Simulation summary

Task: estimate the r²SCAN result for BiScS3 [R3c].
Answer: powder SHG coefficient 3.35 pm/V, largest nonlinear optical coefficient d with fundamental and second harmonic polarised in the same direction 8.24 pm/V and Miller's ratio 0.006 pm/V

Q: What does r2SCAN+rVV10 give for defect chalcopyrite HgGa2Te4 [I-4] (at 600 kelvin)?
A: The lattice thermal conductivity along the a axis is 0.91 W/(m·K), the lattice contribution to the b-axis thermal conductivity is 0.91 W/(m·K) and the lattice thermal conductivity along the c axis is 0.89 W/(m·K).

Q: What does r²SCAN give for Ta2C [Pbcn]?
A: The highest lattice vibrational frequency is 720 cm⁻¹, the mean phonon frequency is 317 cm⁻¹, the Debye characteristic temperature from the first moment of the phonon spectrum is 608 K, the width of the widest forbidden frequency range between phonon bands is 352 cm⁻¹, the zero-point energy (ZPE) is 59.0 meV atom⁻¹ and the specific heat at constant volume at 298 K is 0.159 J/(g K).

Q: What does r²SCAN give for kotulskite (PdTe) [P63/mmc]?
A: The average linear CTE at 1000 K is 15.5 10⁻⁶/K.

Q: What does r2SCAN + spin-orbit coupling give for n-type conduction in Ba2Ca2Sb2O [I4/mmm] (remark: The undoped crystal's own electrons and holes change the coefficient by 10 μV/K or more up to 10¹⁸ per cm³ at 600 K and up to 10¹⁸ at 900 K, and the second set's often at heavier doping and lower temperature too. Those values hang on the gap, and on giving electrons and holes the same relaxation time. r2SCAN usually makes a gap too narrow. HSE06 gives these bands a gap of 0.72 eV)?
A: The max. power factor/τ (T = 300 K) is 2.7 ×10¹⁰ W/(m K² s), the max. power factor/τ (T = 600 K) is 7.0 ×10¹⁰ W/(m K² s) and the max. power factor/τ (T = 900 K) is 12 ×10¹⁰ W/(m K² s).

Task: estimate the r²SCAN result for ZnGeP2 [P-4m2].
Answer: largest thickness-shear coupling k² 0.3 %, largest thin-film piezoelectric coefficient e31,f 0.15 C/m² and maximum harvesting FOM (e31,f)²/(ε_0ε_r) 0.2 GPa

Q: What does r2SCAN+rVV10 give for AgBiO2 [P21/m] (at 600 K)?
A: The lattice thermal conductivity along the a axis within a single 100 nm grain is 2.0 W/(m·K), the b-axis lattice thermal conductivity of a single 100 nm grain is 2.4 W/(m·K) and the lattice thermal conductivity κL of an individual 100 nm crystallite along the c axis is 1.4 W/(m·K).

Task: estimate the r2SCAN+rVV10 result for MgHgTe2 [R3m].
Answer: rms atomic displacement of magnesium per Cartesian direction at 0 K 0.065 Å, rms atomic displacement of mercury per Cartesian direction at 0 K 0.049 Å and rms atomic displacement of tellurium per Cartesian direction at 0 K 0.044 Å

Q: What does r²SCAN give for ScSnNbO6 [P42nm]?
A: The low-frequency dielectric constant is 27.1.

Task: estimate the r²SCAN result for MgCdO2 [Cm].
Answer: specific heat at constant volume at 298 K 0.466 J/(g K)

Task: estimate the r²SCAN result for Ti2In2N [R-3m].
Answer: highest lattice vibrational frequency 561 cm⁻¹, mean phonon frequency 243 cm⁻¹, Debye characteristic temperature from the first moment of the phonon spectrum 466 K, width of the widest forbidden frequency range between phonon bands 171 cm⁻¹, zero-point energy (ZPE) 45.2 meV atom⁻¹ and specific heat at constant volume at 298 K 0.319 J/(g K)

Task: estimate the r²SCAN result for ThNCl [P4/nmm] (at 600 kelvin).
Answer: lattice thermal conductivity along the a axis within a single 100 nm grain 4.7 W/(m·K), b-axis lattice thermal conductivity of a single 100 nm grain 4.7 W/(m·K) and lattice thermal conductivity κL of an individual 100 nm crystallite along the c axis 0.74 W/(m·K)

Task: estimate the r²SCAN result for BeB2C2 [Pmmn] (at 300 kelvin).
Answer: third-order force as a percentage of the second-order force for classical thermal displacements 10, four-phonon share of heat-carrying phonon scattering in per cent 4 and percent of lattice heat conduction due to interband phonon tunneling 0.00

Task: estimate the r2SCAN + spin-orbit coupling result for Cu2Al2TeSe3 [C2].
Answer: ratio of electrical conductivity to relaxation time at 900 K without doping 0.0014 ×10¹⁸ per Ω m s

Q: What does r²SCAN give for olivine-type Mn2SiS4 (at 600 kelvin)?
A: The lattice thermal conductivity is 1.3 W/(m·K), the isotope-pure lattice thermal conductivity (LTC) is 1.3 W/(m·K), the κph with boundary scattering for 100 nm grains is 1.1 W/(m·K), the lattice thermal diffusivity αL is 0.65 mm²/s, the isochoric heat capacity per unit volume is 2.03 MJ/(m³ K) and the mode-heat-capacity-weighted average anharmonic linewidth as a percentage of frequency is 6.2.

Q: What does r²SCAN give for Ag2HgSiSeS3 [Cm]?
A: The highest lattice vibrational frequency is 522 cm⁻¹, the highest zone-centre LO frequency is 522 cm⁻¹, the mean phonon frequency is 183 cm⁻¹, the Debye characteristic temperature from the first moment of the phonon spectrum is 351 K, the width of the widest forbidden frequency range between phonon bands is 91 cm⁻¹ and the zero-point energy (ZPE) is 34.0 meV atom⁻¹.